DFT results

Formula  Symmetry  Functional  Result
trigonal AlSiCN  P3m1  r2SCAN+rVV10  crystallographic density Dx 3.25 g/cm³; E_hull (compound itself excluded from the hull) 39 meV atom⁻¹; E_coh per atom 6.23 eV per atom
Ti10Sn3Sb3  P-62m  DFT (PBEsol)  crystallographic density Dx 6.77 g/cm³; E_hull (compound itself excluded from the hull) 16 meV atom⁻¹; D(EF) 1.01 per eV per atom
tetragonal TbMn4Al8  I4/mmm  DFT (r2SCAN)  crystallographic density Dx 4.90 g/cm³; E_hull (compound itself excluded from the hull) -10 meV atom⁻¹; D(EF) 0.30 per eV per atom
ScTi4N6  C2/m  DFT (r2SCAN)  crystallographic density Dx 4.63 g/cm³; E_hull (compound itself excluded from the hull) 64 meV atom⁻¹; E_coh per atom 6.46 eV per atom; D(EF) 0.21 per eV per atom
orthorhombic CaLaCr2O6  Pmn2_1  r2SCAN+U  crystallographic density Dx 5.64 g/cm³; E_hull (compound itself excluded from the hull) 23 meV atom⁻¹
tetragonal Pd5InAl2  I4/mmm  DFT (r2SCAN)  crystallographic density Dx 9.65 g/cm³; E_hull (compound itself excluded from the hull) 2 meV atom⁻¹; E_coh per atom 4.52 eV per atom; D(EF) 0.36 per eV per atom
MgNi3Si2  P6/mmm  DFT (r2SCAN)  crystallographic density Dx 5.56 g/cm³; E_hull (compound itself excluded from the hull) 34 meV atom⁻¹; E_coh per atom 4.63 eV per atom; D(EF) 0.55 per eV per atom
orthorhombic Cs2PdAg2  Immm  DFT (r2SCAN)  crystallographic density Dx 6.16 g/cm³; E_hull (compound itself excluded from the hull) 89 meV atom⁻¹; E_coh per atom 2.20 eV per atom; D(EF) 0.32 per eV per atom
rhombohedral Bi3InSe6  R3m  r2SCAN+rVV10  crystallographic density Dx 7.18 g/cm³; E_hull (compound itself excluded from the hull) 4 meV atom⁻¹; E_coh per atom 3.14 eV per atom
ScTi5N6  C2/m  DFT (r2SCAN)  crystallographic density Dx 5.23 g/cm³; E_hull (compound itself excluded from the hull) 9 meV atom⁻¹; E_coh per atom 6.66 eV per atom; D(EF) 0.36 per eV per atom
tetragonal LaAuSb2  P4/nmm  DFT (r2SCAN)  crystallographic density Dx 9.07 g/cm³; E_hull (compound itself excluded from the hull) 39 meV atom⁻¹; E_coh per atom 3.98 eV per atom; D(EF) 0.24 per eV per atom
monoclinic SrGeSe2  P2_1/c  DFT (r2SCAN)  crystallographic density Dx 4.63 g/cm³; E_hull (compound itself excluded from the hull) 44 meV atom⁻¹; E_coh per atom 3.96 eV per atom
tetragonal Mo2CrB2  P4/mbm  DFT (r2SCAN)  crystallographic density Dx 8.34 g/cm³; E_hull (compound itself excluded from the hull) -8 meV atom⁻¹; E_coh per atom 5.85 eV per atom; D(EF) 0.50 per eV per atom
cubic In3GaSb4  P-43m  r2SCAN+rVV10  crystallographic density Dx 5.93 g/cm³; E_hull (compound itself excluded from the hull) 215 meV atom⁻¹; E_coh per atom 2.74 eV per atom; D(EF) 0.33 per eV per atom
Sc8Ni2Rh  C2/m  DFT (r2SCAN)  crystallographic density Dx 4.45 g/cm³; E_hull (compound itself excluded from the hull) -3 meV atom⁻¹; E_coh per atom 4.65 eV per atom; D(EF) 0.82 per eV per atom
tetragonal Ca2Pt7HgP3  I-4m2  DFT (r2SCAN)  crystallographic density Dx 12.92 g/cm³; E_hull (compound itself excluded from the hull) 14 meV atom⁻¹; E_coh per atom 5.04 eV per atom; D(EF) 0.33 per eV per atom